Calculated properties

With r²SCAN, we obtain for Ce2OsN3 (space group Immm) a colour parameter L* of 76, a CIELAB a* of 0.00, a b* (CIELAB color) of 22 and a C* value in CIELAB color space of 22.